Computed values

| Crystal | Space group | Theory | Result |
|---|---|---|---|
| Sr2Zr3N5 | P21/m | PBEsol | V/N 13.7 Å^3/atom |
| H2TeO4 | P2_1/c | r²SCAN+rVV10 | theoretical density 4.98 g/cc; energy above the lowest-energy combination of other phases -2 meV per atom; E_coh 3.69 eV/atom |